Simulation summary

Crystal; Symmetry; Functional; States at Fermi level with spin-orbit coupling [per eV per atom]
orthorhombic intermetallic Ca₄AuGa₃; No. 25; r2SCAN; 0.60